Within HISS+SOC, a neutral S vacancy (site 1 of 5) in rhombohedral Cd4Zn3S5Te2 (R3m, #160) (42-atom host supercell) is found to have a calculated largest gap near EF of 0.370 eV and a calculated E_gap (HOMO-LUMO) of 0.370 eV.

Within PBEsol, Mg-site Li (site 1 of 2) in rhombohedral Mg2MoInO6 (R3, #146) (1-in-8 replacement) is found to have a calculated largest gap near EF of 2.240 eV and a calculated E_gap (HOMO-LUMO) of 0.000 eV.